Simulation summary

η-carbide-type Zr<sub>4</sub>Pd<sub>2</sub>O; DFT-LDA; repulsion by spin fluctuations μₛ 0.84
o-MoRuP; DFT-LDA; repulsion by spin fluctuations μₛ 0.55